Simulation summary

[r²SCAN] Ru5 Ti1 W4 (P4/mmm, tetragonal): density = 14.53 g/cc, mean NN distance = 2.690 angstrom, a = 2.871 angstrom, unit cell dimension c = 17.87 angstrom, mean bond length between the W site and its 14 nearest neighbours = 2.899 angstrom
[GGA-PBE] Rb4 S4 V1 (P-43m, cubic), (110) plane strained biaxially by +1%: density = 2.834 g/cc, mean NN distance = 2.735 angstrom, shortest V–neighbor distance in the first coordination shell = 2.250 angstrom, longest V bond length in the first coordination shell = 2.250 angstrom, ε_⊥ (normal to the (110) plane) = -0.793 %
[GGA-PBE] B4 P3 Sb1 (P-43m, cubic), (110) plane strained biaxially by +2%: density = 3.908 g/cc, mean NN distance = 2.042 angstrom, shortest B–neighbor distance in the first coordination shell = 2.018 angstrom, longest B bond length in the first coordination shell = 2.212 angstrom, ε_⊥ (normal to the (110) plane) = -0.505 %
[GGA-PBEsol] O6 Pb1 Sr2 Zr1 (Pmm2, orthorhombic): density = 6.440 g/cc, mean NN distance = 2.166 angstrom, a = 4.148 angstrom, cell parameter along the b axis = 8.311 angstrom, unit cell dimension c = 4.260 angstrom, mean bond length between the Pb site and its 5 nearest neighbours = 2.108 angstrom